{"compound": "low-density non-crystalline InGaZnO₄ (mass density 5.24 g/cm³)", "system": "Zn atom (bonded to 4 O; 3.88 Å from the defect) at interstitial H (charge -1; as a hydroxyl; nearest metals In at 2.5 Å, In at 2.7 Å, Zn at 2.8 Å, In at 2.8 Å and In at 3.1 Å)", "method": "r²SCAN", "remark": "not checked against measurements; a learned potential made the glass; metals trap two of the electrons, and in HSE06 such forms are almost never as stable as charge +1; includes a lasting rearrangement of the glass; without the cell's charged background, about 0.2 eV higher per unit of positive charge; with the core hole its sign may differ", "initial-state Zn 1s binding-energy shift (relative to its element's mean in the defect-free film) [eV]": 0.47, "initial-state Zn 1s binding-energy shift (relative to the same atom without the defect) [eV]": -0.04}
{"compound": "amorphous InZnO_x (In/Zn = 1/3)", "system": "Zn atom (bonded to 4 O; 3.41 Å from the defect) at an O vacancy holding two H (charge +2; as one H on metal and a hydroxyl; the missing O was bonded to 1 In and 3 Zn; nearest metals Zn at 1.9 Å, Zn at 1.9 Å, In at 2.4 Å, Zn at 2.5 Å and Zn at 3.0 Å)", "method": "r²SCAN", "remark": "not checked against measurements; a learned potential made the glass; without the cell's charged background, about 0.2 eV higher per unit of positive charge; with the core hole its sign may differ", "initial-state Zn 1s binding-energy shift (relative to its element's mean in the defect-free film) [eV]": -0.08, "initial-state Zn 1s binding-energy shift (relative to the same atom without the defect) [eV]": -0.05}
{"compound": "amorphous indium gallium zinc oxide with an atomic ratio of In:Ga:Zn = 5:1:6", "system": "Zn atom (bonded to 4 O; 3.09 Å from the defect) at an O vacancy holding one H (charge -1; as H on metal; the missing O was bonded to 1 In, 1 Ga and 1 Zn; nearest metals Ga at 1.6 Å, In at 2.2 Å, Zn at 2.9 Å, In at 3.3 Å and In at 3.5 Å)", "method": "r²SCAN", "remark": "not checked against measurements; a learned potential made the glass; it may ionize in a larger cell; metals trap two of the electrons, and in HSE06 such forms are almost never as stable as charge +1; without the cell's charged background, about 0.2 eV higher per unit of positive charge; with the core hole its sign may differ", "initial-state Zn 1s binding-energy shift (relative to its element's mean in the defect-free film) [eV]": -0.36, "initial-state Zn 1s binding-energy shift (relative to the same atom without the defect) [eV]": -0.29}
{"compound": "amorphous indium gallium zinc oxide with an atomic ratio of In:Ga:Zn = 1:1:4", "system": "Zn atom (bonded to 5 O; 3.31 Å from the defect) at an O vacancy holding one H (charge +1; as H on metal; the missing O was bonded to 1 In, 1 Ga and 2 Zn; nearest metals Ga at 1.9 Å, Zn at 2.0 Å, In at 2.5 Å, Zn at 2.6 Å and Zn at 3.3 Å)", "method": "r²SCAN", "remark": "not checked against measurements; a learned potential made the glass; without the cell's charged background, about 0.2 eV higher per unit of positive charge; with the core hole its sign may differ", "initial-state Zn 1s binding-energy shift (relative to its element's mean in the defect-free film) [eV]": -0.01, "initial-state Zn 1s binding-energy shift (relative to the same atom without the defect) [eV]": 0.07}
{"compound": "amorphous indium gallium zinc oxide with an atomic ratio of In:Ga:Zn = 1:3:6", "system": "Zn atom (bonded to 4 O; 2.89 Å from the defect) at an O vacancy holding one H (charge -1; as H on metal; the missing O was bonded to 1 Ga and 3 Zn; nearest metals Zn at 1.4 Å, Zn at 1.4 Å, Zn at 1.6 Å, Zn at 3.4 Å and Zn at 3.4 Å)", "method": "r²SCAN", "remark": "not checked against measurements; a learned potential made the glass; metals trap two of the electrons, and in HSE06 such forms are almost never as stable as charge +1; without the cell's charged background, about 0.2 eV higher per unit of positive charge; with the core hole its sign may differ", "initial-state Zn 1s binding-energy shift (relative to its element's mean in the defect-free film) [eV]": 0.09, "initial-state Zn 1s binding-energy shift (relative to the same atom without the defect) [eV]": -0.07}